DFT results

| Formula | Symmetry | Theory | Energy of formation [eV per atom] |
|---|---|---|---|
| BaCa | Cmmm | PBEsol | 0.03 |
| tetragonal K$_2$Ca$_2$SbBi | P4mm, #99 | PBEsol | -0.75 |
| LaTiPd2 | P4/mmm | r2SCAN | -0.59 |
| Ba2Ag2SeTeH2 | P4mm | r2SCAN | -0.91 |